DFT results

crystal & case & method & remark & result \\
\hline
reaction Ni(Me-amd)2* → Ni(Me-amd)* + Me-amd* on Al/Ni-terminated NiAl(110) precovered with 5.5 C2H5 per nm² & 1.64 nm² cell, Me-amd: N,N'-dimethylacetamidinate & optB88-vdW//rev-vdW-DF2 & the same calculation in rev-vdW-DF2 missed its lab check on clean surfaces' barriers; the layer rearranges into a lower form than its reference; the barrier may be far too high, as the path may not begin at the reactant's lowest pose; counts from the reactant's rearranged layer; the top may be too high, as its layer is in a higher form than the reactant's; the search may have missed a lower arrangement of the layer; the barrier may be far too high, as the top wasn't joined to the reactant; getting through the layer probably has a higher barrier; no saddle, as the path falls straight to the products & peak energy of the proposed reaction pathway with respect to the adsorbed reactant 1.19 eV \\
α-cristobalite SiO2(101) with 4.9 single silanols per nm² & N atom (in C5H12CuNO; bonded to 3 C and Cu) of the adsorbed product of the step O-H* + Cu(dmap)2 → O-Cu(dmap)* + Hdmap (dmap = 1-dimethylamino-2-propoxo), coverage 0.61 per nm² & r2SCAN on r2SCAN+rVV10 geometries & the product may have lower forms & initial-state Bader charge of N (no core hole) -1.08 e; N Bader charge (core-hole state, incl. hole charge) -1.14 e; ground-state local spin moment of N 0.14 Bohr magnetons; spin moment on the nitrogen atom in the core-hole final state 0.04 Bohr magnetons; increase in the adsorbate's Bader electron population with the core hole (an overestimate of the charge transfer) 0.16 \\
amorphous InGaZnO_x (In/Ga/Zn molar ratio 1/3/2) & O atom (bonded to 1 In and 2 Ga; to 1 In, 1 Ga and 2 Zn without the defect; 1.59 Å from the defect) at an O vacancy (charge +2; the missing O was bonded to 3 Ga; nearest metals Ga at 1.9 Å, Ga at 2.1 Å, Ga at 2.4 Å, Ga at 3.3 Å and Ga at 3.3 Å) & LAK on r2SCAN geometries & such values missed their lab check; a learned potential made the glass; includes a lasting rearrangement of the glass & electric quadrupole coupling constant C_Q of the O-17 nucleus 5.55 MHz \\
TiSi2O6 glass & one Ar atom, at one cell's bottleneck, in a ring of 2 Ti, 4 Si and 6 O atoms, centred 2.19 Å from the nearest atom of the undisturbed glass, closest contact Ar to O 2.67 Å & r2SCAN+rVV10 & not checked against measurements; a learned potential made the glass; bonds of the glass change & activation energy for permeation, from the gas phase to the top of the easiest path through the glass 1.15 eV; overall diffusion barrier along the optimal minimum-energy path (MEP) through the glass, referenced to the lowest-energy site 1.41 eV; zero-point energy (ZPE) correction to the energy barrier for permeation 0.03 eV \\